compound; symmetry; case; method; remark; EA [eV]; expt.
ZnPS3; -; neutral vacancy on the sulfur sublattice (V_S) (site 2 of 3) in a sheet, cell size N_atoms = 30; DFT (r2SCAN); doubtful; 3.69; -
MgCdZn4O6; No. 12; (100)-oriented surface, 13.0 Å thick layer; DFT-PBEsol; -; 4.77; -
Al2O3; C2/c; (001) surface, 11.6 Å film; hybrid DFT (HSE06); -; 1.89; Al2O3 (amorphous): electron affinity = 3 eV
UB2O6; No. 5; two-dimensional (2D) nanosheet, thickness of 2 layers; LDA+U+SOC; -; 4.86; -
BaYNO; No. 29; (010)-oriented surface, 8.4 Å thick layer; hybrid DFT (HSE06); -; 0.81; -
PbCd2Se3; No. 15; (010)-oriented surface, 18.5 Å thick layer; HSE12; -; 3.82; -
Zn6S5Se; No. 157; (10-10)-oriented surface, 17.2 Å thick layer; hybrid DFT (HSE06); -; 3.28; -
BaIrGaO6; No. 149; (11-20)-oriented surface, 5.2 Å thick layer; DFT-PBEsol; -; 5.11; -
RbMo3Se3; No. 176; (0001)-oriented surface, 8.9 Å thick layer; DFT-PBEsol; -; 4.18; -
MgCuP; No. 189; (10-10)-oriented surface, 10.9 Å thick layer; hybrid DFT (HSE06); doubtful; 2.78; -
CaBi2O4; Fdd2; (010) surface, 11.9 Å film; HISS+SOC; -; 1.72; -
CaCu2GeS4; No. 121; (100)-oriented surface, 11.6 Å thick layer; hybrid DFT (HSE06); -; 3.43; -
In5GaSb6; No. 5; (100)-oriented surface, 20.5 Å thick layer; TM; -; 4.06; -
In6P5As; No. 5; (100)-oriented surface, 6.3 Å thick layer; r²SCAN+D3(BJ)-ATM; -; 4.49; -
Mo3S5Te; -; two-dimensional (2D) nanosheet; DFT (LDA); doubtful; 3.92; -
YClBr2; No. 12; two-dimensional (2D) nanosheet, thickness of 3 layers; HISS; -; 3.06; -
HfSn2S3Se3; -; neutral tin-on-selenium antisite (Sn_Se) (next to 2 Hf and 1 Sn) in a sheet, cell size N_atoms = 27; TM; doubtful; 5.23; -
Y2Sc4Sn3O2; No. 139; (101)-oriented surface, 8.5 Å thick layer; optB88-vdW; -; 2.54; -
ZrSHBr; -; neutral Zr vacancy in a sheet, 48-atom cell; HISS; doubtful; 4.69; -
Ga3BNAs3; No. 8; (010)-oriented surface, 5.5 Å thick layer; DFT (r2SCAN); -; 4.76; -
Ag2HgGeSe4; I-42m; (100) surface, 14.7 Å film; HISS+SOC; -; 5.32; -
SrCaCr2O8; No. 119; (100)-oriented surface, 3.7 Å thick layer; r²SCAN+rVV10; -; 4.20; -
SrAuBi; No. 216; (110)-oriented surface, 7.5 Å thick layer; DFT (LDA); -; 3.53; -
NiWO4; No. 13; (010)-oriented surface, 11.2 Å thick layer; hybrid DFT (HSE06); not the ground state; 5.49; -